Simulation summary

HSE06 hybrid DFT run on SnPt2ReS8 in Cm finished: net magnetic moment μ = 0.25 μB/atom
DFT (PBE) run on VFe3N in P4/mmm (remark: doubtful) finished: net magnetic moment μ = 0.85 μB/atom
DFT (PBEsol) run on Ce1 O1 Rb1 Se1 in Pmm2, no. 25, +3.6% biaxial strain in the (001) plane finished: net magnetic moment μ = 0.25 μB/atom
DFT-LDA run on PtCo3GeS2 in R-3m finished: net magnetic moment μ = 0.23 μB/atom
r2SCAN meta-GGA run on Co2 Fe1 Pt1 in Pmmm, no. 47 finished: net magnetic moment μ = 1.74 μB/atom
AM05 run on VNiSi in F-43m finished: net magnetic moment μ = 0.31 μB/atom
LAK run on corundum-type Cr₂O₃ (remark: not the ground state) finished: net magnetic moment μ = 1.20 μB/atom
DFT (PBE) run on Bi2 Mn1 Sr1 in I4̄m2, no. 119, +0.75% uniaxial strain along [110] finished: net magnetic moment μ = 0.00 μB/atom